Computed values

r²SCAN gives Ag₂Au₉Al₄ (P3̄m1) a permittivity at 633 nm (ε1) of -18 and a permittivity at 633 nm (ε2) of 11. r²SCAN predicts that Ba₂Au₄Ge₃As (P4̄m2) has a permittivity at 633 nm (ε1) of -3.1 and a permittivity at 633 nm (ε2) of 12. r²SCAN predicts that TaNiP₂ (Pnma) has a permittivity at 633 nm (ε1) of 3.5 and a permittivity at 633 nm (ε2) of 19. r²SCAN predicts that Cr2BeB2 (P4/mbm) has a permittivity at 633 nm (ε1) of 12 and a permittivity at 633 nm (ε2) of 26.